| Formula | Space group | Functional | Remark | Result |
|---|---|---|---|---|
| cesium tetrafluoroantimonate(III) (CsSbF4) | C2 | r²SCAN | doubtful | hole conductivity effective mass (directional harmonic mean) 4.824 m0 |
| Pb2BiNbO6 | C2/m | GGA-PBEsol | - | formation enthalpy -1.76 eV atom⁻¹ |